Calculated properties

At the GGA-PBEsol level, Li2BeSiTe4 (P1) (+1.5% biaxial strain in the (001) plane) shows a lattice parameter a of 7.353 Å, a unit-cell edge length b of 7.436 Å, a c lattice constant of 8.757 Å, a mass per unit volume of 4.058 g/cm3, a mean nearest-neighbour distance of 2.462 Å and a min. Be–1NN distance of 2.261 Å.
According to r²SCAN+D3(BJ), VMo3S2Se6 (Pm) has a lattice parameter a of 5.668 Å, a unit-cell edge length b of 3.269 Å, a c lattice constant of 12.69 Å, a mass per unit volume of 6.193 g/cm3, a mean nearest-neighbour distance of 2.463 Å and a conventional unit cell angle β of 90.03 deg.
At the GGA-PBE level, the samarium manganese arsenide Sm3MnAs2 (Pnma) shows a lattice parameter a of 11.64 Å, a unit-cell edge length b of 4.195 Å and a c lattice constant of 11.62 Å.
According to r²SCAN, GaB4As3PSb (P1) (+2% biaxial strain in the (100) plane) has a lattice parameter a of 5.014 Å, a unit-cell edge length b of 6.226 Å, a c lattice constant of 6.239 Å, a mass per unit volume of 5.042 g/cm3, a mean nearest-neighbour distance of 2.110 Å and a min. Sb–1NN distance of 2.295 Å.